{"compound": "Al2TiTa2W3", "space_group": "Pm", "method": "optPBE-vdW", "density of states within about 0.2 eV of the Fermi energy [states/eV per atom]": 1.084}
{"compound": "gamma-MoC", "system": "+2% uniaxial deformation along [1-100]", "method": "LDA", "density of states within about 0.2 eV of the Fermi energy [states/eV per atom]": 0.213, "mean magnitude of the group velocity on the Fermi surface [10⁵ m/s]": 5.735, "E(ε) − E(0) [meV/atom]": 7.454, "uniaxial stress (tension positive) [GPa]": 11.77}
{"compound": "CuThPO", "space_group": "P4/nmm", "method": "r2SCAN+SOC", "density of states within about 0.2 eV of the Fermi energy [states/eV per atom]": 0.034}
{"compound": "NiMo4Ru", "space_group": "P3m1", "system": "P = 5 GPa", "method": "r²SCAN", "density of states within about 0.2 eV of the Fermi energy [states/eV per atom]": 0.876}
{"compound": "WCrPb2O6", "space_group": "Fm-3m", "system": "under uniaxial strain of +1.6% in the [110] direction, other dimensions fixed", "method": "r²SCAN", "density of states within about 0.2 eV of the Fermi energy [states/eV per atom]": 0.225, "degree of spin polarisation around EF [%]": -99.84, "highest spin moment of any atom [Bohr magnetons]": 2.592, "E(ε) − E(0) [meV/atom]": 2.462, "uniaxial stress (tension positive) [GPa]": 4.411}
{"compound": "Y5NiTe4", "space_group": "I4/m", "method": "r²SCAN", "density of states within about 0.2 eV of the Fermi energy [states/eV per atom]": 0.767}
{"compound": "Co5Mo3", "space_group": "P4/mmm", "method": "PBEsol", "remark": "not the ground state; doubtful: the run may have ended in a false, metastable or unconverged electronic or spin state", "density of states within about 0.2 eV of the Fermi energy [states/eV per atom]": 1.101, "degree of spin polarisation around EF [%]": 9.54, "highest spin moment of any atom [Bohr magnetons]": 1.274}
{"compound": "AgSe", "space_group": "I4/m", "method": "LDA", "density of states within about 0.2 eV of the Fermi energy [states/eV per atom]": 0.336}
{"compound": "In5N2As2Sb", "space_group": "Cm", "method": "WC", "density of states within about 0.2 eV of the Fermi energy [states/eV per atom]": 0.121}
{"compound": "SnSi4C", "space_group": "Imm2", "system": "(001) in-plane biaxial strain of -1.2%", "method": "rSCAN", "density of states within about 0.2 eV of the Fermi energy [states/eV per atom]": 0.157}
{"compound": "Ni4PdPtRu2", "space_group": "Pmm2", "system": "keeping the Fe2PtPdNi4 lattice", "method": "optB88-vdW+SOC", "density of states within about 0.2 eV of the Fermi energy [states/eV per atom]": 1.633}
{"compound": "Zn4NiPtScLa", "space_group": "Amm2", "method": "PBEsol", "density of states within about 0.2 eV of the Fermi energy [states/eV per atom]": 0.491}
{"compound": "SnSi7C2", "space_group": "Cm", "system": "(001) in-plane biaxial strain of +1.6%", "method": "r²SCAN", "density of states within about 0.2 eV of the Fermi energy [states/eV per atom]": 0.026, "E(ε) − E(0) [meV/atom]": 6.264, "avg. in-plane stress (+ = tension) [GPa]": 3.655}
{"compound": "InAlMn2", "space_group": "P4/mmm", "method": "v2-sregTM", "density of states within about 0.2 eV of the Fermi energy [states/eV per atom]": 0.702, "mean magnitude of the group velocity on the Fermi surface [10⁵ m/s]": 3.740, "degree of spin polarisation around EF [%]": -37.17, "highest spin moment of any atom [Bohr magnetons]": 2.756}
{"compound": "MnP-type WP", "system": "shear strain of +5.4% between the [001] and [100] directions", "method": "LAK", "density of states within about 0.2 eV of the Fermi energy [states/eV per atom]": 0.350}
{"compound": "Ag2W2NbTa3", "space_group": "Pmm2", "system": "P = 6 GPa", "method": "AM05", "density of states within about 0.2 eV of the Fermi energy [states/eV per atom]": 0.819}